DFT results

r²SCAN predicts that the NaPdO6I (11-20) surface (space group P312) (film 5.1 angstroms in thickness) has an avg. NN distance r_NN of 1.870 angstrom, a vertical distance between the film's topmost and bottommost nuclei of 4.810 angstrom and a closest atom–atom distance of 1.771 angstrom.

r²SCAN predicts that a Br-on-Te substitution (site 2 of 2) in CsKNa2Te2 (space group P4mm) (sublattice concentration 1/8) has a lattice parameter a of 5.178 angstrom, a unit-cell parameter c of 8.741 angstrom, an average bond length at the dopant site (4 nearest neighbors) of 3.016 angstrom and a ΔV_atom/V_atom of 2.227 %.

r2SCAN+rVV10+SOC predicts that a Ca-on-Ir substitution in NbIr (space group P4/mmm) (sublattice concentration 1/16) has a substitution energy of 3.33 eV.

LDA gives the (100) surface of Pb3Sn2SeTe4 (space group I4/mmm) (8.9 Å film) an ionisation energy of 4.63 eV.

HSE06 predicts that SrMgZn2Si2 (space group P-3m1) (remark: doubtful: it includes the strain energy of another functional's geometry) has an E_f of -0.25 eV atom⁻¹.

rVV10 gives a two-dimensional structure of TaMo3S4Se4 (space group Pm) (N = 2 layers) a DOS within ~0.2 eV of E_F of 0.341 states/eV per atom.

LDA gives an Au-on-Cu substitution (next to 8 Cu and 4 Rh) in Rh2Cu5 (space group P-1) (sublattice concentration 1/20) (remark: doubtful: it includes the strain energy of another functional's geometry) a substitution energy of 0.22 eV.

optPBE-vdW predicts that Y2IrNi (space group P21/m) (remark: doubtful: it includes the strain energy of another functional's geometry) has an E_f of -0.73 eV atom⁻¹.

r²SCAN predicts that La2Ni2O5 (space group P42/m) (remark: doubtful) has a harmonic average of the effective mass of holes over crystal directions of 7.934 m_e.

LDA gives MgSc3S (space group Pm-3m) a compression modulus of 78 GPa.

PBEsol gives the AgAl (0001) surface (space group P63/m) (film 9.4 angstroms in thickness) a theoretical band gap of 0.00 eV.

PBEsol predicts that Se substituting for P (next to 3 Nb and 3 Ti) in TiNb3C2P2 (space group P3m1) (1 in 8) has a substitution energy of 0.27 eV.

r²SCAN predicts that a neutral Cu-on-Ni antisite (next to 3 Al, 3 Cu and 6 Ni) in Ni2CuAl4 (space group R3m) (28-atom cell) has a DOS within ~0.4 eV of E_F of 0.411 states/eV per atom.

HSE06+D3(BJ) gives InSbTe2S (space group Cm) (remark: doubtful: the gap is so narrow that the bands may be inverted) an electron effective mass of 0.26 m_e.

HSE06 predicts that NaLi3Mn2Br4Cl4 (space group Pm) has a compression modulus of 21 GPa.

r2SCAN+D3(BJ)-ATM gives the KRh2P2 (100) surface (space group I4/mmm) (film 5.8 angstroms in thickness) a DOS within ~0.2 eV of E_F of 0.673 states/eV per atom.

HSE06 predicts that an Ir-on-Cu substitution in stannite Cu2ZnGeSe4 (space group I-42m) (sublattice concentration 1/8) has a theoretical HOMO-LUMO gap of 0.000 eV.

HSE06+D3(BJ) predicts that a neutral Mo vacancy (next to 4 S and 2 Te) in Mo3ReS7Te (space group Pm) (24-atom supercell) has a net spin magnetic moment per cell of 0.732 μ_B and a maximum local spin moment of 0.478 μ_B.

MS-B86bl gives a (10-10)-oriented slab of Y3PSe2 (≈14-Å-thick layer, film plane {211} in the underlying cubic frame, outermost Y exchanged for La) a DOS within ~0.2 eV of E_F of 0.376 states/eV per atom.

r2SCAN+D3(BJ) predicts that the Zr4AuAg (110) surface (space group P4/mmm) (film 4.6 angstroms in thickness) has a DOS within ~0.2 eV of E_F of 1.228 states/eV per atom.

r2SCAN+SOC gives the SrAu3 (11-20) surface (space group R-3m) (film 7.0 angstroms in thickness) a DOS within ~0.2 eV of E_F of 0.219 states/eV per atom.

r2SCAN+rVV10 gives an Al-on-Mo substitution in D019 MoCo3 (Al doping level: 25%) a DOS within ~0.4 eV of E_F of 0.862 states/eV per atom, a spin polarization P close to the Fermi level of -35.94 %, a net spin magnetic moment per cell of 6.962 μ_B and a maximum local spin moment of 0.881 μ_B.

SevenNet-l3i5 (machine-learned potential) predicts that B substituting for Zn (site 1 of 3) in CdZn3Se4 (space group Cm) (1 in 12) has a substitution energy of 1.95 eV.

HSE06 gives a B-on-Si substitution in Sr2SiCN4 (space group C2/m) (sublattice concentration 1/4) a theoretical HOMO-LUMO gap of 1.461 eV, a net spin magnetic moment per cell of 1 μ_B and a maximum local spin moment of 0.241 μ_B.